[GGA-PBEsol] Au₂AgSn (Cmcm, No. 63), (001) face, 4.9 Å film: nearest-neighbor distance averaged over all atoms = 2.907 Å, distance between the top and bottom atomic planes of the slab = 2.622 Å, smallest interatomic separation = 2.894 Å
[PET-OMat-S (machine-learned potential)] Cd6SeSTe4 (Cm): E_form = -0.5 eV per atom
[DFT-LDA] TiSiN₂O (P1, No. 1), neutral silicon-on-titanium antisite defect (Si_Ti), 30-atom cell: calculated widest band gap in the vicinity of the Fermi level = 2.398 eV, calculated HOMO-LUMO energy gap ΔE_HL = 2.398 eV
[rev-vdW-DF2] Ge₂Sc₂Te₅ (P3̄m1, No. 164), neutral germanium-on-tellurium antisite defect (Ge_Te) (next to 3 Sc), 36-atom cell, from the pure elements: defect formation energy = 3.1 eV
[DFT-LDA] TaNbCN (Pmm2, No. 25), (100) face, 7.8 Å film: WF = 4.2 eV
[GGA-PBE] GaAl₂BN₄ (Aem2, No. 39), neutral boron-on-aluminum antisite defect (B_Al) (site 1 of 2), 32-atom cell, from the pure elements: defect formation energy = 2.5 eV
[GGA-PBEsol] RuRh (C2), (100) surface, 5.7 Å film: WF = 4.9 eV
[GGA-PBEsol] zinc antimonate (ZnSb₂O₆) (P4₂/mnm, No. 136), (001) face, 9.3 Å film: EA = 6.5 eV
[PBE+D3(BJ)] TiMoS₂Se₂ (P6̄m2, No. 187), bromine substitutional on sulfur (Br_S), 1 in 8: energy of substitution = -0.3 eV
[PET-OMat-S (machine-learned potential)] Ta₄Ti₂NbVB₈ (C2/m, No. 12): cell volume per atom = 12 Å³/atom
[GGA-PBEsol] TiVC2 (P4/mmm), (110) surface, 16.8 Å film: WF = 4.2 eV
[PBE+D3(BJ)] ReSSe (R3m), sheet, 3 layers: energy of cleavage = 0.7 J/m^2
[PBE0@PBE] zinc-blende Si₀.₅Ge₀.₅: calculated band-gap energy = 1.7 eV; vs observed: Si0.5Ge0.5 (alloy, amorphous): optical gap 1.45 eV (film, hydrogenated a-Si,Ge:H, about 50 at.% Ge, glow discharge, Tauc plot)
[HSE06@PBE] ordered In₀.₅Al₀.₅N (I4̄2d, No. 122), (110) face, 5.0 Å film: calculated direct gap E_g,dir = 1.837 eV; vs observed: In0.5Al0.5N (alloy, wurtzite, P63mc): optical gap 2.56 eV (film, sputtered on sapphire, degenerate n-type 10^20-10^21 cm-3, Burstein-Moss shifted)
[r²SCAN] Zr2Pt2Si3Ge (Pm) (remark: doubtful: it includes the strain energy of another functional's geometry): E_mix (ref. ZrPtSi₂ and ZrPtGe₂, both Pmn21) = 22.65 meV/atom
[GGA-PBEsol] ordered Hf₀.₅Ti₀.₅O₂ (I4̄m2, No. 119), (100) face, 5.8 Å film: ionisation energy = 6.6 eV
[vdW-DF] MnZnCl₄ (C2/m, No. 12), nanosheet, 1 layer: ionisation energy = 6.4 eV
[GGA-PBEsol] TiTaGe₂Si₂ (C2, No. 5), scandium substitutional on tantalum (Sc_Ta), 1 in 6: density of states within about 0.4 eV of the Fermi energy = 0.293 states/eV per atom
[MACE-MPA-0 (machine-learned potential)] CuZnO2 (P3m1), neutral O vacancy (site 1 of 6), 48-atom cell, from the pure elements: defect formation energy = 1.7 eV
[r²SCAN] KAu₄Sn₂ (I4/mcm, No. 140), sodium substitutional on potassium (Na_K), 1 in 4: a-axis length = 8.921 Å, lattice parameter c = 8.272 Å, mean distance between the dopant and its 8 nearest neighbours = 3.351 Å, relative change in volume per atom = -1.255 %
[PBE0] ordered YSc₀.₅In₀.₅N₂ (I4/mmm, No. 139), (100) face, 7.2 Å film: EA = 2.5 eV
[GGA-PBEsol] Sc2TiSiO7 (Cm), (010) surface, 8.7 Å film: EA = 2.5 eV
[PBE0@PBE] ordered TlGaSe₀.₅Te₁.₅ (Cmcm, No. 63): calculated band-gap energy = 1.6 eV
[DFT-LDA] ordered Na₀.₅Li₀.₅NbO₃ (R3, No. 146): cell volume per atom = 11 Å³/atom
[GGA-PBEsol] B27 titanium monosilicide, (001) face, 7.5 Å film (remark: doubtful: it includes the strain energy of another functional's geometry): surface energy γ = 2.7 J/m^2
[RPBE] R8 germanium, (101̄0) face, 9.3 Å film, hydrogen-capped (remark: doubtful: it includes the strain energy of another functional's geometry): excess energy per unit surface area vs. the bulk and free H₂ molecules = 0.249 J/m^2
[PBE+D3(BJ)] ordered Ga₀.₇₅Al₀.₂₅P₀.₇₅As₀.₂₅ (R3m, No. 160), neutral vacant phosphorus site (Va_P) (site 3 of 3), 32-atom cell (remark: doubtful): total magnetic moment per cell = 0.105 Bohr magnetons, maximum local spin moment = 0.022 Bohr magnetons
[GGA-PBEsol] Co3IrGa12 (Amm2): E_form = -0.3 eV per atom
[DFT-LDA] beta-gallium(II) sulfide, nanosheet, 4 layers: EA = 4.1 eV
[PET-OMat-S (machine-learned potential)] FeNiAs₄ (R3̄m, No. 166), aluminum substitutional on iron (Al_Fe), 1 in 4: energy of substitution = 0.4 eV
[GGA-PBE] B1 indium(III) nitride, (001) face, 9.4 Å film: WF = 4.3 eV
[DFT-LDA] Bi₄Se₃SCl₄ (Pm, No. 6) (remark: doubtful: it includes the strain energy of another functional's geometry): E_form = -0.7 eV per atom